{"compound": "amorphous Al2O3 with 7.2 OH/nm²", "system": "reaction C8H11O3Si* + H2 → C8H12O3Si + H* at a full inhibitor layer of trimethoxy(phenyl)silane (bound by SiPh(OMe)3 + H* → SiC8H11O2* + CH4O; 1.8 per nm²), 1.11 nm² cell", "method": "r²SCAN+rVV10", "remark": "this method missed its lab check on layers' densities and losses; one patch of a glass that a learned potential made; other bonds change too; the slab has a lower form", "ΔE_rxn (separated reactants → adsorbed products) [eV]": 1.25, "ΔE_rxn (separated reactants → separated products) [eV]": 3.05, "energy cost of desorbing the volatile by-product [eV]": 1.80}
{"compound": "pristine TiN(100)", "system": "MoCl5 adsorbed on a full inhibitor layer of benzaldehyde (bound by benzaldehyde → benzaldehyde*; 2.2 per nm²), less one molecule per cell,, 1.78 nm² cell", "method": "transition-state theory on optB88-vdW//r²SCAN+rVV10", "remark": "not checked against measurements; its electronic state is in doubt; the inhibitors move aside, over an unknown barrier; with estimated vibrations", "Arrhenius activation energy of molecular desorption at 400 °C [eV]": 5.16, "log10 of the molecular desorption rate constant in s⁻¹ at 250 °C": -30.5, "log10 of the molecular desorption rate constant in s⁻¹ at 400 °C": -19.4, "log10 of the molecular desorption rate constant in s⁻¹ at 550 °C": -12.4}
{"compound": "amorphous HfO2 with 6.7 OH per nm²", "system": "reaction O-H* + HfCp(NMe2)3 → O-Hf(C5H5)(NMe2)2* + HNMe2 (HfCp(NMe2)3 = (cyclopentadienyl)tris(dimethylamido)hafnium) at a full inhibitor layer of 1-hexyne (bound by BuCCH + OH* → C6H9* + H2O; 5.0 per nm²), less one molecule per cell,, 1.19 nm² cell, gas at 10 Pa", "method": "transition-state theory on optB88-vdW//r²SCAN+rVV10", "remark": "not checked against measurements; from a constrained structure, not a true saddle; one patch of a glass that a learned potential made; the final products' energy is unknown; with estimated vibrations", "lg(r_net / s⁻¹) per site, competing pathways excluded, T = 150 °C": -38.2, "lg(r_net / s⁻¹) per site, competing pathways excluded, T = 250 °C": -32.3, "lg(r_net / s⁻¹) per site, competing pathways excluded, T = 350 °C": -28.2}
{"compound": "clean Cu(100)", "system": "reaction Ru(EtCp)2 → C14H17Ru* + H* (by C-H scission; Ru(EtCp)2 = bis(ethylcyclopentadienyl)ruthenium) at a full inhibitor layer of butanethiol (bound by BuSH → C4H9S* + ½ H2; 5.9 per nm²), less one molecule per cell,, 1.01 nm² cell", "method": "optB88-vdW//r²SCAN+rVV10", "remark": "not checked against measurements; a higher saddle may lie on the way; crowded by its periodic images; the reference layer relaxed to a lower form", "activation barrier from the adsorbed state [eV]": 2.42}
{"compound": "a-Si3N4 with an areal density of 4.3 per nm² for NH2 and 4.3 per nm² for NH", "system": "reaction N-H* + MoCl5 → N-MoCl4* + HCl at a full inhibitor layer of butyltrihydroxysilane (bound by Si(nBu)(OH)3 + NH2* → SiC4H11O3* + NH3; 3.4 per nm²), 1.16 nm² cell", "method": "rev-vdW-DF2//r²SCAN+rVV10", "remark": "not checked against measurements; a higher saddle may lie on the way; from a constrained structure, not a true saddle; its edge-sharing tetrahedra may be unusually reactive; its electronic state is in doubt; one patch of a glass that a learned potential made; the slab has a lower form", "activation barrier from the adsorbed state [eV]": 3.06}
{"compound": "amorphous Ta2O5 with 4.7 OH per nm², carrying the product of Mo(cht)(CO)3 → Mo(cht)(CO)2* + CO", "system": "reaction Mo(cht)(CO)2* + H2 → Mo(cht)(CO)2(H2) (which leaves the surface), 1.27 nm² cell, gas at 10 Pa", "method": "transition-state theory on ωB97M-V//r²SCAN+rVV10", "remark": "not checked against measurements; one patch of a glass that a learned potential made; the slab has a lower form", "lg(r_net / s⁻¹) per site, competing pathways excluded, T = 150 °C": -6.9, "lg(r_net / s⁻¹) per site, competing pathways excluded, T = 250 °C": -4.0, "lg(r_net / s⁻¹) per site, competing pathways excluded, T = 350 °C": -2.5, "lg(r_net / s⁻¹) per site, competing pathways excluded, T = 450 °C": -1.5}
{"compound": "amorphous SiO2 with 4.1 OH/nm²", "system": "reaction O-H* + Ru(EtCp)2 → O-Ru(EtCp)* + EtCpH (Ru(EtCp)2 = bis(ethylcyclopentadienyl)ruthenium) at a full inhibitor layer of (tert-butyl)(dimethylamino)dimethylsilane (bound by SiMe2(tBu)(NMe2) + H* → SiC6H15* + C2H7N; 2.1 per nm²), 1.45 nm² cell, gas at 10 Pa", "method": "transition-state theory on HSE06-D3(BJ)//r²SCAN+rVV10", "remark": "not checked against measurements; an unconfirmed saddle; one patch of a glass that a learned potential made; the separated products may be too high; the slab has a lower form; with estimated vibrations", "lg(r_net / s⁻¹) per site, competing pathways excluded, T = 150 °C": -26.2, "lg(r_net / s⁻¹) per site, competing pathways excluded, T = 250 °C": -21.9, "lg(r_net / s⁻¹) per site, competing pathways excluded, T = 350 °C": -18.9}
{"compound": "clean Rh(111)", "system": "(dimethylamino)trimethylsilane adsorbed, 0.99 nm² cell, gas at 10 Pa", "method": "transition-state theory on r²SCAN+rVV10", "remark": "r2SCAN+rVV10's magnetism here may be an artefact", "log10(θ) at adsorption-desorption equilibrium for the intact molecule, 250 °C, reactions ignored": -0.4}